Ga2MnSe3S [No. 1]; r2SCAN; modulus of rigidity (G) 22.0 GPa; E-modulus 55.9 GPa; Poisson ratio (ν) 0.27; crystallographic density Dx 4.51 g/cm³; bulk modulus B 40.0 GPa; Ranganathan–Ostoja-Starzewski anisotropy index 1.0